Simulation summary

hybrid DFT (HSE06) gives an O vacancy defect in Hf2Ba3O7 (I4/mmm) (Wyckoff 2b, (x, y, z) = (0, 0, 0.5)) (remark: further charges may be stable) a (2+/+) charge transition level above the VBM of 3.33 eV, a (2+/+) charge transition level below the CBM of 1.86 eV, a (+/0) charge transition level above the VBM of 4.32 eV and a (+/0) charge transition level below the CBM of 0.86 eV.
r2SCAN+rVV10 with HSE06 band edges gives a Se interstitial in HgBaSe2 (Pmc2_1) (remark: further charges may be stable) a ZPL of the conduction-band-to-defect transition (initial charge state +1) of 1.14 eV, a reorganisation energy λ for electron capture by a centre of charge +1 of 0.34 eV, an average vibrational quantum for electron capture by a centre of charge +1 of 15 meV, a lower bound on the HR factor for electron capture at charge +1 of 22.2, a classical electron capture barrier for charge state +1 of 0.48 eV and an Eem (radiative e⁻ capture, initial charge +1) of 0.80 eV.